DFT results

crystal & system & method & remark & result \\
\hline
Si dangling bond back-bonded to three Si atoms near the HfSiO$_{4}$/Si(001) interface & 0.6 Å into the Si from interface 1, the upper (001) face of Si against HfSiO4, total charge 0, reaction: Si• + H2O → Si-OH + H & LC-ωPBE & one path at one site in one model; the released atom ends up bonded, not free; an end point may not be fully relaxed; more than one step, with one saddle converged; the path dips below its end; the products have a lower arrangement; not checked against measurements & barrier height for the reverse reaction 0.78 eV \\
otherwise H-saturated Si(001)(2×1) & reaction Si2H6(g) → SiH3* + SiH3* (dissociative adsorption; SiH3 goes to the As atom and SiH3 to the Si atom) at the two atoms of one dimer (bare Si and bare As), 2.36 nm² slab cell & HSE06-D3(BJ)//r2SCAN+rVV10 & r2SCAN+rVV10 missed its lab check on barriers; its electronic state is in doubt & activation energy for the back reaction 0.80 eV \\
SiO$_{2}$ layer on Si$_{0.75}$Ge$_{0.25}$(001) strained to match silicon in-plane & Si dangling bond (backed by two Si and one Ge, a centre of the Pb family) near the interface, 0.9 Å into the Si0.75Ge0.25 from interface 1, total charge -1, reaction: Si-H + H in a bond of the channel → bare Si + H2 & r²SCAN & one path at one site in one model; the bonds that change differ from those named; the products have a lower arrangement; the same calculation in HSE06 missed its lab check & barrier height for the reverse reaction 0.71 eV; reaction energy ΔE$_{r}$ (E$_{FS}$ − E$_{IS}$) 0.11 eV \\
regular Si-N bond near the interface of nitrided SiO2 on Si(001) & 1.5 Å into the amorphous SiO2 from interface 1, total charge 0, reaction: Si-N + H2 → Si-H + H-N & HISS & one path at one site in one model; may include a change elsewhere in the stack; not checked against measurements & barrier height for the reverse reaction 2.15 eV \\
O vacancy in the near-interface region of SiO$_{2}$ on strained Si$_{0.5}$Ge$_{0.5}$(001) (matched to Si) & 0.9 Å into the Si0.5Ge0.5 from interface 1, total charge 0, reaction: Si-Si + H2 → Si-H + H-Si & HISS & one path at one site in one model; not checked against measurements & barrier height for the reverse reaction 2.34 eV \\
O vacancy in the vicinity of the a-InGaZnO$_{4}$/a-HfO$_{2}$ interface & 0.1 Å into the amorphous InGaZnO4 from interface 2, total charge 0, reaction: the O vacancy + H2 → 2 H on its cations & r2SCAN+rVV10 & one path at one site in one model; not checked against measurements & barrier height for the reverse reaction 0.39 eV \\
bare Si(001)-(2×1) surface with rebonded SB steps & reaction AsH2C(CH3)3(g) → AsHC(CH3)3* + H* (dissociative adsorption) at the two atoms of the upper terrace's last dimer (bare Si and bare Si), 4.73 nm² slab cell & HSE06-D3(BJ)//r2SCAN+rVV10 & r2SCAN+rVV10 missed its lab check on barriers; a bare dimer is flat rather than buckled in some state; a structure isn't fully relaxed; the steps were kept buckled, though a level form with spins is lower in some methods & activation energy for the back reaction 1.68 eV \\
amorphous SiO$_{2}$ surface bearing 4.1 Si-CH$_{3}$ groups per square nanometer & etch step (*O)3Si(CH3) + HF(g) + NH3(g) → (*O)3SiF + CH4(g) + NH3(g) (HF replacing CH3, with NH3 as the proton's relay), scission of the 1.84 Å bond at the Si with starting bonds Si-O 1.61, 1.64, 1.66 Å and Si-C 1.84 Å, in-plane cell area 1.45 nm² & RPBE//r2SCAN+rVV10 & r2SCAN+rVV10 missed its lab check on barriers; a higher saddle may lie on the way; may include the release of crowding strain; one patch of a glass that a learned potential made; one site of one small amorphous model; the saddle covers only a later part of the step; the saddle covers only part of the step & reverse activation energy relative to the adsorbed products 2.92 eV \\
near-interface regular Si–O bond, a-HfO$_{2}$ on a-SiO$_{2}$ & 1.3 Å into the amorphous SiO2 from interface 1, total charge 0, reaction: Si-O + HF → Si-F + H-O & HISS & one path at one site in one model; an end point may not be fully relaxed; more than one step, with one saddle converged; not checked against measurements & barrier height for the reverse reaction 0.16 eV \\
threefold-coordinated Si atom with one dangling bond and three N neighbours, near the interface between Si$_{3}$N$_{4}$ and the polar faces of Al$_{0.25}$Ga$_{0.75}$N & 5.1 Å into the amorphous Si3N4 from interface 2, the N face, (000-1), of Al0.25Ga0.75N against Si3N4, total charge 0, reaction: Si-H + H′2 → Si-H′ + HH′ & RPBE & one path at one site in one model; the products have a lower arrangement; not checked against measurements & barrier height for the reverse reaction 0.50 eV; reaction energy ΔE$_{r}$ (E$_{FS}$ − E$_{IS}$) 1.65 eV \\
carbon dangling bond back-bonded to three silicon atoms near the interface of Al$_{2}$O$_{3}$ with the (0001) face of 4H-SiC & 0.9 Å into the 4H-SiC from interface 2, the C face, (000-1), of 4H-SiC against Al2O3, total charge +1, reaction: among the atoms of C-H + H in a bond of the channel, a step that breaks C-Si, C-H and Al-H and forms C-H and C-Al & HISS & one path at one site in one model; a more direct path may be much lower; the products have a lower arrangement; the same calculation in HSE06 missed its lab check & barrier height for the reverse reaction 0.69 eV \\
GaAs(110), with one OH on each top Ga and one H on each top As & etch step *Ga + *OH + HI(g) → *Ga-I + H2O(g) (HI turning OH into H2O), lateral cell area of 1.35 nm² & RPBE//r2SCAN+rVV10 & not checked against measurements; a higher saddle may lie on the way; the saddle covers only a later part of the step; the saddle covers only part of the step; the surface is metastable, as it has a lower form & reverse activation energy from the adsorbed products 0.74 eV \\